Simulation summary

At the r²SCAN level, the scandium aluminum gallium oxide Sc2AlGaO6 (No. 146) (remark: doubtful: it includes the strain energy of another functional's geometry) shows an E_mix (ref. ScAlO3 and ScGaO3, both R-3) of 1.574 meV atom⁻¹.